Calculated properties

When the reaction Si-CH3 + H2 → Si-H + CH4 of one molecule with one Si-CH3 bond in porous OSG low-k dielectric (SiCOH) with Si:CH3 = 3:2 (represented by Si27C18O45H54) (at one 1.83 Å bond picked for a low product, with the attacked Si bonded to 3 O and 1 C, and the leaving C to 3 H and 1 Si at angles of 110°, 110° and 111° to the bond, at the transition state) is calculated with r2SCAN+rVV10 (remark: the glass is a bond-switching model; other bonds change too), the imaginary frequency ν‡ with the rest of the glass network frozen is 1254 cm-1, the internuclear distance r between the attacked silicon and the leaving carbon is 2.13 angstrom, the Si–H distance (attacked atom to the molecule's attacking atom) is 1.66 angstrom, the distance between the attacking H of the molecule and the transferred H is 1.13 angstrom and the internuclear distance r from the migrating H to the leaving-group C is 1.37 angstrom.